Calculated properties

We ran PBEsol (partly with r²SCAN force constants) + T-matrix and Boltzmann transport on the point defect Se<sub>N</sub> in AlN (aluminum nitride) (charge -1, defect conc. 1E20 cm-3, w/o free-carrier scattering) (remark: the same calculation in r2SCAN missed its lab check on dopants that give free carriers; the defect's scattering is probably a little low) and found that its lattice thermal conductivity perpendicular to the c axis at 300 K is 103 W/m-K and its lattice thermal conductivity along the c axis at 300 K is 101 W/m-K.
When the point defect As<sub>Sn</sub> in cassiterite (stannic oxide) (q = +1, defect density 1×10²⁰ cm⁻³, without phonon-carrier scattering, orientational average) is calculated with HSE06 (partly with r²SCAN force constants) + T-matrix and Boltzmann transport (remark: the same calculation in r2SCAN missed its lab check on dopants that give free carriers; the defect's scattering is probably a little low), the LTC at 300 K with a 20 nm boundary MFP is 10.9 W/m-K, the LTC at 300 K with a 100 nm boundary MFP is 20.3 W/m-K and the LTC at 300 K with a 1000 nm boundary MFP is 32.1 W/m-K.
When the point defect Au<sub>Al</sub> in alpha-aluminum oxide [R-3c] (off-site Au, q = -2, direction-averaged, carrier scattering not included) is calculated with HSE06 (partly with r²SCAN force constants) + T-matrix and Boltzmann transport (remark: the same calculation in r2SCAN missed its lab check on dopants that give free carriers; the defect's scattering is probably a little low), the 300 K lattice thermal conductivity at a defect density of 1E17 cm-3 is 37.3 W/m-K, the lattice component of the thermal conductivity at 300 K with 1 × 10¹⁸ defects per cm³ is 36.8 W/m-K, the lattice thermal conductivity at 300 K for a defect concentration of 1 × 10¹⁹ cm⁻³ is 33.9 W/m-K, the lattice thermal conductivity at 300 K for a defect concentration of 1 × 10²⁰ cm⁻³ is 23.4 W/m-K and the 300 K lattice thermal conductivity at a defect density of 1E21 cm-3 is 8.51 W/m-K.
We ran HSE06 (partly with r²SCAN force constants) + T-matrix and Boltzmann transport on the point defect Pt<sub>C</sub> in C (carbon) [Fd-3m] (1 × 10^20 defects per cm^3, each with charge -1 and 3 unpaired electrons, no phonon scattering by free carriers) (remark: the same calculation in r2SCAN missed its lab check on dopants that give free carriers; leaves out scattering by the defect's spin or reorientation; from a small supercell, whose images affect the defect strongly) and found that its κ<sub>L</sub> (300 K, defect mass perturbation only) is 520 W/m-K and its lattice thermal conductivity at 300 K with defect scattering from force-constant changes only is 1000 W/m-K.
We ran PBEsol (partly with r²SCAN force constants) + T-matrix and Boltzmann transport on the point defect Sc<sub>C</sub> in 4H-silicon carbide [P6<sub>3</sub>mc] (4H phase, 1×10²⁰ cm⁻³ of off-center Sc_C(h) in the +1 charge state, akin to a vacancy-interstitial complex, without electron-phonon scattering, orientationally averaged) (remark: the same calculation in r2SCAN missed its lab check on dopants that give free carriers; the defect's scattering is probably a little low; from a small supercell, whose images affect the defect strongly) and found that its lattice thermal conductivity at 300 K with defect scattering from force-constant changes only is 184 W/m-K.
We ran HSE06 (partly with r²SCAN force constants) + T-matrix and Boltzmann transport on the point defect Fe<sub>B</sub> in c-boron nitride (neutral defect with 5 unpaired electrons) (remark: the same calculation in r2SCAN missed its lab check; leaves out scattering by the defect's spin or reorientation) and found that its 300 K lattice thermal conductivity at a defect density of 1E17 cm-3 is 900 W/m-K, its lattice component of the thermal conductivity at 300 K with 1 × 10¹⁸ defects per cm³ is 866 W/m-K, its lattice thermal conductivity at 300 K for a defect concentration of 1 × 10¹⁹ cm⁻³ is 709 W/m-K, its lattice thermal conductivity at 300 K for a defect concentration of 1 × 10²⁰ cm⁻³ is 371 W/m-K and its 300 K lattice thermal conductivity at a defect density of 1E21 cm-3 is 120 W/m-K.
When the point defect Ni<sub>i</sub> in Ge (germanium) (neutral, defect concentration 1 × 10²⁰ cm⁻³) is calculated with HSE06 (partly with r²SCAN force constants) + T-matrix and Boltzmann transport (remark: the same calculation in r2SCAN missed its lab check; rough, as an atom is too loosely held to be harmonic), the LTC at 300 K with a 20 nm boundary MFP is 7.10 W/m-K, the LTC at 300 K with a 100 nm boundary MFP is 14.0 W/m-K and the LTC at 300 K with a 1000 nm boundary MFP is 24.7 W/m-K.
We ran HSE06 (partly with r²SCAN force constants) + T-matrix and Boltzmann transport on La on B's site in zinc-blende BP [F-43m] (neutral, La relaxed off the site, 1e20 defects/cm³) (remark: the same calculation in r2SCAN missed its lab check; from a small supercell, whose images affect the defect strongly; rough, as an atom is too loosely held to be harmonic; the force constants are rough) and found that its κ<sub>L</sub> (300 K, defect mass perturbation only) is 142 W/m-K and its lattice thermal conductivity at 300 K with defect scattering from force-constant changes only is 133 W/m-K.
When the point defect O<sub>P</sub> in InP (indium(III) phosphide) (charge +1, defect conc. 1E20 cm-3, w/o free-carrier scattering) is calculated with PBEsol (partly with r²SCAN force constants) + T-matrix and Boltzmann transport (remark: the same calculation in r2SCAN missed its lab check on dopants that give free carriers; the defect's scattering is probably a little low; the change in the bonds probably reaches beyond the atoms calculated), the LTC at 300 K with a 20 nm boundary MFP is 3.95 W/m-K, the LTC at 300 K with a 100 nm boundary MFP is 9.37 W/m-K and the LTC at 300 K with a 1000 nm boundary MFP is 20.7 W/m-K.
When La on Hf's site in monoclinic HfO2 [P21/c] (charge -1, no free-carrier scattering, 1e20 defects/cm³, averaged over directions) is calculated with HSE06 (partly with r²SCAN force constants) + T-matrix and Boltzmann transport (remark: the same calculation in r2SCAN missed its lab check on dopants that give free carriers; the defect's scattering is probably a little low; the host's anharmonic force constants fit less well than usual), the lattice thermal conductivity at 300 K with defect scattering from force-constant changes only is 10.8 W/m-K.
When the point defect O<sub>N</sub> in beta-silicon nitride (isotropic average, 1 × 10²⁰ cm⁻³ defects of charge -1 at the N(2c) site on the C<sub>3</sub> axis, excluding scattering by free carriers) is calculated with HSE06 (partly with r²SCAN force constants) + T-matrix and Boltzmann transport (remark: the same calculation in r2SCAN missed its lab check on dopants that give free carriers; the defect's scattering is probably a little low; this method makes the pure crystal's conductivity far too high), the LTC at 300 K with a 20 nm boundary MFP is 18.0 W/m-K, the LTC at 300 K with a 100 nm boundary MFP is 36.4 W/m-K and the LTC at 300 K with a 1000 nm boundary MFP is 71.3 W/m-K.
When the point defect Sn<sub>Ga</sub> in β-gallium(III) oxide [C2/m] (octahedral Ga site, +1 charge state, free-carrier scattering neglected, defect concentration 1×10²⁰ cm⁻³, directionally averaged) is calculated with PBEsol (partly with r²SCAN force constants) + T-matrix and Boltzmann transport (remark: the same calculation in r2SCAN missed its lab check on dopants that give free carriers; the defect's scattering is probably a little low), the LTC at 300 K with a 20 nm boundary MFP is 5.54 W/m-K, the LTC at 300 K with a 100 nm boundary MFP is 8.90 W/m-K and the LTC at 300 K with a 1000 nm boundary MFP is 13.3 W/m-K.